Calculated properties

## reduced-density amorphous InGaZnO<sub>4</sub> (ρ = 4.75 g cm⁻³), Ga atom (bonded to 4 O; 3.35 Å from the defect) at interstitial H (charge +1; as a hydroxyl; nearest metals Ga at 2.4 Å, Zn at 2.5 Å, Zn at 2.7 Å, Zn at 2.7 Å and Zn at 3.2 Å)
LAK on r2SCAN geometries results
remark: such values missed their lab check; a learned potential made the glass
⁷¹Ga quadrupolar coupling constant C_Q: 27.7 MHz